Q: What does r²SCAN give for HfCo2SiC (space group Cmcm)?
A: The total DOS at the Fermi energy calculated with SOC is 0.32 per eV per atom and the cohesive energy including spin-orbit coupling is 6.00 eV per atom.